DFT results

crystal; symmetry; case; functional; remark; E_form [eV]
ordered Ga0.5Al0.5As0.5Sb0.5; R3m, rhombohedral; Ga_As^0, 28-atom cell, chemical potentials of the pure elements; LAK; doubtful: it includes the strain energy of another functional's geometry; 2.2
FeCo4Ni3; P-4m2, tetragonal; Fe_Ni^0 (next to 4 Co, 4 Fe and 4 Ni), 32-atom cell, chemical potentials of the pure elements; PET-OMat-S (machine-learned potential); -; 0.2
hexagonal CdTe; -; Te_Cd^0, Cd-rich case, periodic cell with 36 atoms; MACE-MPA-0 (machine-learned potential); -; 3.1
ordered Sn0.25Si0.75; C2, monoclinic; V_Sn^0, Si-rich case, periodic cell with 32 atoms; vdW-DF-C09; doubtful: it includes the strain energy of another functional's geometry; 2.4
Ge5C; P3m1, trigonal; He_i^0, Ge-rich case, periodic cell with 24 atoms; PBEsol; -; 0.8
LiInTe2; P3m1, trigonal; V_Te^0 (next to 1 In and 3 Li), 36-atom cell, chemical potentials of the pure elements; optB88-vdW; doubtful: it includes the strain energy of another functional's geometry; 0.7
low cristobalite (SiO2); -; H_i^0, O-rich case, periodic cell with 24 atoms; PBE; -; 2.5
Zr4Co4BiSb3; P-43m, cubic; Co_i^0, 24-atom cell, chemical potentials of the pure elements; rSCAN; doubtful: it includes the strain energy of another functional's geometry; 1.7
Sc2InN3; I4/mmm; neutral N vacancy (next to 1 In and 5 Sc), 30-atom cell, from the pure elements; LDA; doubtful: it includes the strain energy of another functional's geometry; 3.5
GaAl5N6; P31m, trigonal; V_N^0 (site 1 of 3), 36-atom cell, chemical potentials of the pure elements; LDA; doubtful: it includes the strain energy of another functional's geometry; 6.8
ordered In0.5Ga0.25Al0.25Sb; Pmm2, orthorhombic; V_Sb^0 (next to 2 Al and 2 In), 32-atom cell, chemical potentials of the pure elements; PBEsol; doubtful: it includes the strain energy of another functional's geometry; 2.8
In2SeS; P-3m1; neutral In-on-S antisite, under -1.5% of biaxial strain in the (0001) plane, 32-atom cell, from the pure elements; PBE+D3(BJ); -; 3.1
zinc-blende ZnO; -; Li_i^0, Zn-rich case, periodic cell with 32 atoms; PW91; doubtful: it includes the strain energy of another functional's geometry; -0.5
MgO; Fm-3m; neutral Li interstitial, 54-atom cell, O-rich; LDA; doubtful: it includes the strain energy of another functional's geometry; 4.9
GeSiC2; R3m; neutral Cu interstitial, 28-atom cell, from the pure elements; revTPSS; doubtful: it includes the strain energy of another functional's geometry; 4.0
MoSiC2; P63mc, hexagonal; C_i^0, 32-atom cell, chemical potentials of the pure elements; LDA; -; 2.4